{"formula": "CaAg2Ga2", "sg": "I4/mmm, tetragonal", "xc": "DFT-r2SCAN", "remark": "metallic, and in good metals electrons carry most of the heat", "bulk/shear modulus ratio": 3.69, "longitudinal wave velocity [km/s]": 3.78, "vt [km/s]": 1.69, "mean sound velocity vm [km/s]": 1.90, "Debye temperature [K]": 207, "minimum lattice thermal conductivity [W/m·K]": 0.53}
{"formula": "AuZn12Ga6", "sg": "R-3, rhombohedral", "xc": "DFT-r2SCAN", "imaginary part of the interband dielectric function at 3 eV": 12, "imaginary part of the interband dielectric function at 5 eV": 2.9}
{"formula": "Rb4Ce3ThS8", "sg": "R-3m", "xc": "r²SCAN+rVV10", "V/N [A^3/atom]": 29.3}
{"formula": "BaPtP2", "sg": "P2/m, monoclinic", "xc": "DFT-r2SCAN", "ρ × λ (worst axis) [×10⁻¹⁶ Ω m²]": 161}
{"formula": "LaYRu", "sg": "P-62m", "xc": "DFT-r2SCAN", "real part ε1 of the complex permittivity for 633 nm light": -2.5, "imaginary part of the dielectric constant at a wavelength of 633 nm": 28}
{"formula": "C22H32MnN12O10", "sg": "P-1", "xc": "r²SCAN+rVV10", "per-atom electron population of the occupied Mn(3d) states": 5.2, "occupied Mn 3d band centre relative to the VBM [eV]": -1.47, "per-atom electron population of the occupied C(2p) states": 2.5, "occupied C 2p band centre relative to the VBM [eV]": -6.63, "per-atom electron population of the occupied O(2p) states": 4.9, "occupied O 2p band centre relative to the VBM [eV]": -5.40}
{"formula": "Sc2Co2Sn", "sg": "C2/c, monoclinic", "xc": "DFT-r2SCAN", "net spin moment [Bohr magnetons per atom]": 0.00}
{"formula": "Y2CoNi3As4", "sg": "P-4m2, tetragonal", "xc": "DFT-r2SCAN", "electronic DOS at the Fermi energy [per eV per atom]": 0.24}
{"formula": "K2Na3Pb", "sg": "R-3m, rhombohedral", "xc": "DFT-r2SCAN", "V/N [A^3/atom]": 39.9}
{"formula": "FeCo4", "sg": "C2/m, monoclinic", "xc": "DFT-r2SCAN", "net spin moment [Bohr magnetons per atom]": 2.10, "experimental value": "Fe0.2Co0.8 (alloy): saturation moment per atom 1.95 μB"}
{"formula": "YRh2Sn", "sg": "P4/mmm, tetragonal", "xc": "DFT-r2SCAN", "PDOS(EF) of yttrium 4d orbitals per eV per atom of Y": 0.28, "PDOS(EF) of rhodium 4d orbitals per eV per atom of Rh": 0.56, "PDOS(EF) of tin 5s orbitals per eV per atom of Sn": 0.095, "PDOS(EF) of tin 5p orbitals per eV per atom of Sn": 0.41}
{"formula": "NdCo9Si4", "sg": "I4/mcm, tetragonal", "xc": "DFT-r2SCAN", "net magnetic moment excluding 4f moments [μB per formula unit]": 10.12, "non-4f contribution to the magnetisation [T]": 0.69, "Fermi-level spin polarization in percent (4f moments excluded)": 47}
{"formula": "Nb2Mn4Zn3C3", "sg": "C2/c", "xc": "DFT-r2SCAN", "E_f [eV atom⁻¹]": -0.24}
{"formula": "CeMnNi4", "sg": "F-43m, cubic", "xc": "r²SCAN + SOC", "m_orb(Ce) for M ∥ a [Bohr magnetons]": -0.148, "m_orb(Ni) for M ∥ a [Bohr magnetons]": 0.027}
{"formula": "KMn3AlO8", "sg": "Cm, monoclinic", "xc": "DFT-HSE06", "maximum absolute local magnetic moment on Mn (atomic-sphere integration) [Bohr magnetons]": 2.62}
{"formula": "Sc12IrIn3", "sg": "P4/mmm", "xc": "DFT-r2SCAN", "electronic DOS at the Fermi energy [per eV per atom]": 0.78}
{"formula": "K2FeSe2", "sg": "Ibam, orthorhombic", "xc": "r²SCAN+rVV10", "energy separation to the next valence band of the same spin [eV]": 0.00}
{"formula": "FrYMnSe3", "sg": "Cmcm, orthorhombic", "xc": "r²SCAN+rVV10", "mean Fr Bader volume [Å^3]": 42.0, "mean Y Bader volume [Å^3]": 15.1, "mean Mn Bader volume [Å^3]": 14.3, "mean Se Bader volume [Å^3]": 38.0}
{"formula": "Ni8GaSb2", "sg": "C2/m, monoclinic", "xc": "DFT-r2SCAN", "reflectivity at 450 nm [%]": 47, "reflectivity at 550 nm [%]": 56, "reflectivity at 633 nm [%]": 60, "reflectivity at 650 nm [%]": 60}
{"formula": "LaCrAl5", "sg": "P4/mmm, tetragonal", "xc": "DFT-r2SCAN", "imaginary part of the interband dielectric function at 0.5 eV": 24, "imaginary part of the interband dielectric function at 0.75 eV": 26, "imaginary part of the interband dielectric function at 1 eV": 38, "imaginary part of the interband dielectric function at 1.25 eV": 48, "imaginary part of the interband dielectric function at 1.5 eV": 40, "imaginary part of the interband dielectric function at 2 eV": 28}
{"formula": "TiPd4Pt3", "sg": "Immm, orthorhombic", "xc": "DFT-r2SCAN", "imaginary part of the interband dielectric function at 0.5 eV": 76, "imaginary part of the interband dielectric function at 0.75 eV": 70, "imaginary part of the interband dielectric function at 1 eV": 68, "imaginary part of the interband dielectric function at 1.25 eV": 58, "imaginary part of the interband dielectric function at 1.5 eV": 56, "imaginary part of the interband dielectric function at 2 eV": 31}
{"formula": "BaCuTaSe4", "sg": "P21/m", "xc": "r²SCAN+rVV10", "electric field gradient Vzz at Ba [×10²¹ V/m²]": 3.32, "asymmetry parameter of the electric field gradient at Ba": 0.83, "Ba quadrupolar coupling constant CQ (absolute value) [MHz]": 18.9, "highest pure quadrupole resonance frequency of barium [MHz]": 10.5, "electric field gradient Vzz at Cu [×10²¹ V/m²]": -2.18, "asymmetry parameter of the electric field gradient at Cu": 0.13}
{"formula": "C8H14CaCl2N6O4", "sg": "P-1, triclinic", "xc": "r²SCAN+rVV10", "electric field gradient Vzz at Ca [×10²¹ V/m²]": 1.58, "asymmetry parameter of the electric field gradient at Ca": 0.29, "Ca quadrupolar coupling constant CQ (absolute value) [MHz]": 1.56, "highest pure quadrupole resonance frequency of calcium [MHz]": 0.331}
{"formula": "CaTi4O9", "sg": "P4/n, tetragonal", "xc": "DFT-r2SCAN", "effective mass of electrons [m_0]": 1.40}